Computed values

Q: What does r²SCAN give for an In atom (with a share of the trapped electrons; neighbours O at 2.21, 2.22, 2.22 and 2.25 Å; H at 1.97 Å; nearest metal In at 2.87 Å; 1.97 Å from the defect) at an O vacancy holding one H (charge -1; as H on metal; the missing O was bonded to 2 In and 1 Zn; nearest metals In at 2.0 Å, In at 2.1 Å, Zn at 2.4 Å, Ga at 2.8 Å and Ga at 2.9 Å) in amorphous InGaZnO4 (a-InGaZnO4) (remark: not checked against measurements; a learned potential made the glass; metals trap two of the electrons, and in HSE06 such forms are almost never as stable as charge +1; without the cell's charged background, about 0.2 eV higher per unit of positive charge; with the core hole its sign may differ)?
A: The initial-state In 1s core-level binding energy shift relative to the In average in the defect-free film is 0.34 eV and the initial-state chemical shift of the In 1s XPS binding energy from the same atom's defect-free value is 0.62 eV.